Computed values

Q: What does r2SCAN+rVV10 with HSE06 band edges give for Cu(001) on top of LiF(001) (rock salt type)?
A: The n-type Schottky barrier height is 6.23 eV.

Task: estimate the r2SCAN+rVV10 with HSE06 band edges result for Ag(001) on top of LaScO3(100) (orthorhombic perovskite type).
Answer: n-type Schottky barrier height 2.62 eV